DFT results

According to RPBE on r²SCAN geometries, O interstitial at the (111) coherent twin boundary in Cu (#225) (remark: not checked against measurements) has a segregation energy at the lowest-energy site in the fault (negative = bound) of -0.121 eV.
At the r²SCAN ΔSCF on r²SCAN+rVV10 geometries level, a C atom (in C8H8O2Ru; bonded to 2 H and 2 C; one of 2 alike) of reacted tricarbonyl(1,3-cyclohexadiene)ruthenium (split into C8H8O2Ru (on Ru) and CO (on Ru)) on clean Ru(0001) (adsorbed at an areal density of 0.99/nm²) (remark: its lab check passed, but had no case like this; other products may be lower; a charge-transfer final state, so the main line may lie higher) shows a binding energy of the C 1s photoemission line (zero at the Fermi level, calibrated using one measured line) of 284.54 eV.
At the scalar-relativistic CCSD(T) level, a free pair of neutral beryllium and rhodium atoms (head-on impact, CM-frame energies, lowest electronic state obtained) (remark: not checked against measurements) shows a r_min(E = 1000 eV) of 0.356 Å and a r_min(E = 3000 eV) of 0.2182 Å.
At the HSE06+rVV10 on r²SCAN+rVV10 geometries level, Rh adatom on freestanding perfect graphene, biaxially stretched by 4% (remark: not checked against measurements) shows a ΔE‡ for passage through the sheet, relative to the landing site of 6.77 eV.
According to HSE06 on r²SCAN geometries, an O atom (bonded to 1 In, 1 Ga and 2 Zn; 2.87 Å from the defect) at an O vacancy holding one H (charge +1; as H on metal; the missing O was bonded to 2 Ga and 2 Zn; nearest metals Zn at 1.6 Å, Zn at 2.2 Å, Ga at 2.3 Å, Ga at 2.6 Å and Ga at 3.5 Å) in non-crystalline InGaZnO4 formed by cooling at 3 kelvin per picosecond (remark: such values missed their lab check; a learned potential made the glass) has a C_Q(¹⁷O) of -3.07 MHz.
At the LDA on r²SCAN+rVV10 geometries level, a free-standing (01-12)-cut membrane of corundum-structured Al2O3 (R-3c) comprising 8 cationic layers (indexed with a = 4.8 Å, b = 4.8 Å, c = 13.0 Å, coverage of 1 HF per 24 Å² on each surface) (remark: not checked against measurements; sensitive to the arrangement of H) shows an absolute vacuum-level difference between the two surfaces of 0.00 eV.
At the DFT-r2SCAN level, Al substituting for Ni at the Σ3 (111)[1-10] symmetric tilt grain boundary in NiAl with the CsCl structure (most stable site, 1 antisite per 0.57 nm²) shows a minimum Al-Ni distance from the antisite atom of 2.25 Å, a shortest Al-Al bond length at the antisite atom of 2.56 Å and a Voronoi atomic volume of the antisite Al atom of 13.2 Å³.
According to r²SCAN + harmonic transition-state theory, a near-interface Ga dangling bond with three N back-bonds at SiO2 on both polar faces of GaN (0.7 Å into the GaN from interface 1, the Ga face, (0001), of GaN against SiO2, total charge +1, reaction: Ga-H + H on an anion → bare Ga + H2) (remark: one path at one site in one model; only H's modes are counted, with one too many at the saddle; no tunnelling; not checked against measurements) has a kH/kD for the forward reaction at 125 °C of 1.5 and a kH/kD for the forward reaction at 400 °C of 1.2.
According to r²SCAN+rVV10, a free-standing (100) film of 8 cation layers cut from tetragonal (P42/nmc) HfO2 (indexed on a 3.6 × 3.6 × 5.2 Å cell, with 1 NH3 taken up on each face per 37 Å² cell) (remark: not checked against measurements; it may have no barrier to the lower form; only metastable) has a surface excess stress parallel to the cell edge of length 5.16 Å (positive values indicate tension) of -2.90 N/m, a surface stress perpendicular to the 5.16 Å cell edge (tensile positive) of 1.88 N/m and an unsigned shear surface stress along the cell's 5.16 Å side of 1.27 N/m.
According to rev-vdW-DF2//r²SCAN+rVV10, the reaction O-InMe2* + NH2 → O-InMe(CH2)* + NH3 (hydrogen abstraction by a radical; following O-H* + InMe3 → O-InMe2* + CH4; the grafted In is bonded to one O and one OH of the surface) on (101) face of α-cristobalite (SiO2) bearing 4.9 single silanols (≡Si–OH) per square nanometre (simulation box cross-sectional area: 1.63 nm2) (remark: not checked against measurements) has an energy of the separated products relative to the separated reactants of -0.25 eV, a reaction energy ΔE from non-interacting reactants to adsorbed products, desorption not included of -0.45 eV and a desorption energy of the gaseous byproduct of 0.20 eV.
At the r²SCAN+rVV10 level, perovskite-type BaSnO3 (pseudomorphic (001) layer, equibiaxial strain -2%, crystal symmetry I4/mcm) (remark: not checked against measurements) shows a fractional contribution of oxygen to the valence band edge of 0.99, a tin character of the conduction-band-edge states of 0.68 and an oxygen character of the conduction-band-edge states of 0.32.
At the DFT-r2SCAN level, C migration by the interstitial mechanism in W (Im-3m) (at the highest saddle for diffusion in three dimensions, C next to 4 W) (remark: rough, from a coarse k-mesh) shows an Ω_rel of 9.5 Å³.
At the ωB97X-D3(BJ) level, gaseous SiH2(NCO)⁺ (singlet, cation of: dihydrido(isocyanato)silicon) shows a zero-point energy EZP of 0.822 eV and a max. harmonic vib. freq. of 2439 1/cm.
According to DFT-HSE06, the Ge–vacancy pair moving on the Ga sublattice in zinc-blende GaP (path: the lowest for long-range travel, charge -2) (remark: not checked against measurements) has a migration barrier of 2.41 eV, a pressure derivative of the migration barrier, dE_m/dP of -0.3 Å³, a minimum ∂Em/∂ε_biax over orientations, (001) plane, tensile strain positive of -52 meV/%, a maximum ∂Em/∂ε_biax over orientations, (001) plane, tensile strain positive of 111 meV/%, a lowest (signed) strain coefficient of the migration energy among orientations, under uniaxial tension along [110] of -32 meV/% and a largest (most positive) strain coefficient of the migration energy among orientations, under uniaxial tension along [110] of 66 meV/%.
According to CCSD(T)//PBE0-D3(BJ), the gas-phase reaction TeH(OMe) → TeH + OMe (remark: not checked against measurements; spin-orbit coupling is treated only roughly) has a bond dissociation energy at 298 K (as an enthalpy) of 202.8 kJ mol⁻¹.
According to LAK on r²SCAN geometries, an In atom (bonded to 5 O; 3.89 Å from the defect) at interstitial H (charge +1; as a hydroxyl; nearest metals In at 2.7 Å, In at 2.7 Å, In at 2.7 Å, In at 2.8 Å and In at 2.9 Å) in amorphous In2O3 (remark: such values missed their lab check, which had only other elements; a learned potential made the glass) has a ¹¹⁵In C_Q of 133 MHz.
At the r²SCAN on r²SCAN+rVV10 geometries level, an N atom (in C6H18N3Sn; bonded to 2 C and Sn) of reacted Sn(NMe2)4 (split into C6H18N3Sn (on Rh) and C2H6N (on Rh)) on clean Rh(111) (adsorbed at an areal density of 1.01/nm²) (remark: other products may be lower; the hole is probably overscreened in this small cell; a charge-transfer final state, so the main line may lie higher) shows a Bader charge on core-ionised N, counting the hole's positive charge of -1.18 e and an adsorbate Bader electron gain in the core-hole state (overstates charge transfer) of 0.80.
At the DFT-r2SCAN level, interstitial Mn (Mn_i) in rutile GeO2 (in the lowest-lying minimum on its diffusion path) (remark: not checked against measurements) shows a relaxation volume in charge state +3 with the Fermi level at the valence band maximum of 19.8 Å³ and a relaxation volume at charge +3, Fermi level at the bottom of the conduction band of 44.5 Å³.
At the DFT (LDA) level, tetragonal (P42/nmc) Hf0.5Zr0.5O2 with Ge on 6.25% of the cation sites (clamped to the polar phase's (111) plane at +3% biaxial strain, in its own lowest orientation, one quasi-random Hf15Zr15Ge2O64 cell) (remark: not checked against measurements; the tetragonal cell is distorted, and is tetragonal only on average) shows a shortest pseudocubic lattice parameter of 5.033 Å, an intermediate pseudocubic lattice parameter of 5.095 Å and a long-axis lattice parameter of the pseudocubic cell of 5.183 Å.
At the r²SCAN+rVV10 level, the band of the bend of SiH bonded to three Si (2 modes per cell) at the reacting site before the step N-H* + SiMe3(NMe2) → N-SiMe3* + HNMe2 on Si(100)-2×1 saturated with one NH2 and one H per dimer (NH2 groups aligned on one side of the row) (computational cell 1.2 nm² in area) (remark: not checked against measurements; this method's intensities are noisy on Si and Ge, and weak ones by twofold or more) shows an infrared intensity I⊥ (per cell, field perpendicular to the surface plane) of 0.3 km/mol.
According to rev-vdW-DF2, cyclo[CCH2CH2CHCCH2CH2CH] adsorbed on Ir(111) (remark: this method missed its lab check) has a ΔE_form (ref. CH4(g) and H2(g)) of 6.22 eV.
According to optB88-vdW//rev-vdW-DF2, the reaction HCl* + O* → OH* + Cl* on Al-terminated Al3Ti(110) (remark: the same calculation in rev-vdW-DF2 missed its lab check; a lower minimum lies just before the saddle; no saddle was found on the path; the top lies below the separated reactants or products) has a ΔE_max of the proposed path vs. separately adsorbed reactants of -0.12 eV.
According to rev-vdW-DF2//r²SCAN+rVV10, the reaction N-SiH2I* + NH2 → N-SiHI* + NH3 (hydrogen abstraction by a radical; following N-H* + SiH2I2 → N-SiH2I* + HI; the grafted Si is bonded to one NH of the surface) on β-Si3N4(0001) (NH2: 6.0/nm², NH: 6.0/nm²) (simulation box cross-sectional area: 1.50 nm2) (remark: not checked against measurements) has an energy of the separated products relative to the separated reactants of -1.09 eV, a reaction energy ΔE from non-interacting reactants to adsorbed products, desorption not included of -1.38 eV and a desorption energy of the gaseous byproduct of 0.29 eV.
According to detailed balance with unit sticking on RPBE//rev-vdW-DF2, HCHO adsorbed on Mo(321) (remark: the same calculation in rev-vdW-DF2 missed its lab check on binding energies) has a lg(k_des/s⁻¹) at T = 200 °C of -1.0, a lg(k_des/s⁻¹) at T = 300 °C of 2.2 and a lg(k_des/s⁻¹) at T = 400 °C of 4.3.
At the scalar-relativistic CCSD(T) level, a free pair of neutral sulfur and lead atoms (spin-polarized (unrestricted), lowest state found) (remark: unlike r2SCAN's) shows a net number of unpaired electrons at 0.45 Å of 2 and a net number of unpaired electrons at 0.6 Å of 0.00.
At the transition-state theory on r²SCAN+rVV10 level, the reaction Si-CH3 + H2 → Si-H + CH4 of one molecule with one Si-CH3 bond in amorphous organosilicate dielectric (SiCOH) containing one -CH3 group per silicon atom (simulated as Si22C22O33H66) (one site picked for a low-lying TS, d(Si–C) = 1.86 Å, attacked Si bound to 2 O + 2 C, leaving C to 3 H + 1 Si, ∠Si–C–X = 110°, 111°, 112°) (remark: not checked against measurements; the glass is a bond-switching model; other bonds change too; no tunnelling or back reaction) shows a log10(A/s⁻¹) at 900 °C (ZPE term included in A) of 10.2.
At the DFT-PBEsol level, Gd-doped m-ZrO2 (P21/c), 6.25 cat% Gd, with 1.56% compensating O vacancies (relaxed lattice parameters and positions (zero stress), one Zr30Gd2O63 SQS, no configurational averaging) (remark: not checked against measurements) shows a ⟨ε∞⟩ of 5.20.
At the PBEsol ΔSCF on r²SCAN+rVV10 geometries level, a surface Co atom (bonded to 9 Co, and to O of the adsorbate; 0.1 Å above the adsorbate-free surface's top heavy atom; one of 5 alike) beside the adsorbed product of the step MoO2Cl2 → MoOCl2* + O* on clean Co(0001) (adsorbed at an areal density of 1.19/nm²) (remark: its lab check passed, but had no case like this; its calibration, in a metal, may not carry over; the product may have lower forms; about the mean of a spin-split line) shows a binding energy of the Co 2p3/2 photoemission line (zero at the Fermi level, calibrated using one measured line) of 778.37 eV.
At the DFT-r2SCAN level, a pair made of Al replacing Si and C on the Si site (Al_Si–C_Si) in 4H-CSi (4H polytype, charge -1, C1 symmetry, local vibrational mode: the 3rd highest of 3, mostly of atoms other than the defect's C, in a phonon gap) (remark: its lab check passed, but had no case like this) shows a ν_harm of 662 1/cm, a harmonic wavenumber ν̃ with the defect's carbon-12 atom replaced by carbon-13 of 660 1/cm and a harmonic frequency with one ¹²C atom 1.71 Å from the defect's C replaced by ¹³C of 648 1/cm.
At the LAK on r²SCAN geometries level, SiC (polytype 3C, space group F-43m, dopant Al, Si-site dopant occupancy 3.12%, concentration 1.5×10²¹ cm⁻³) (neutral dopants on a regular lattice, r2SCAN cell of the dopant-free crystal, SOC off) (remark: the same calculation in HSE06 missed its lab check) shows a calculated change in the gap between the host-like VBM and CBM on doping of -0.021 eV.
At the PBEsol + non-self-consistent spin-orbit coupling on rescaled r²SCAN geometries level, a free-standing (111) nanofilm (thickness 1.77 nm) of RuSi (#221) (21 atomic planes, both outermost planes Si, [10-1] transport at 300 K) (remark: not checked against measurements) shows a Sharvin conductance per unit width of 9.22 G₀/nm, a ballistic Landauer conductance per cross-sectional area G/A of 0.405 ×10¹⁵ S/m², a (G_bal/A)/(G_bal/A)_bulk of 0.940 and a conductivity relative to bulk at the same constant relaxation time of 0.692.
At the DFT (LDA) level, wurtzite AlN with 4.17% Ga and 4.17% Lu on the cation sublattice (stress-free, Al44Ga2Lu2N48 SQS supercell, one configuration, monodomain) (remark: not checked against measurements) shows a piezoelectric constant e33 of 1.66 C m⁻², a piezoelectric constant e31 of -0.66 C m⁻², a piezoelectric constant e15 of -0.36 C m⁻² and a piezoelectric stress constant e31,f of a clamped thin film of -1.22 C m⁻².